{"formula": "CH3CH(CH2)OH adsorbed on the Ir(111) surface", "xc": "rev-vdW-DF2", "minimum bond length from adsorbed-species carbon to surface iridium [Å]": 2.12, "minimum bond length from adsorbed-species oxygen to surface iridium [Å]": 2.20, "length of the C–C bond in the adsorbed state [Å]": 1.52, "intramolecular C–O bond length of the adsorbed species [Å]": 1.48}